r2SCAN run on hexagonal OsRuB₂ (P6̄m2) finished: K_0 = 349 GPa
r2SCAN run on (010)-oriented triclinic Sr₂BaGe₃O₉ surface (P1̄) finished: ionisation energy = 6.0 eV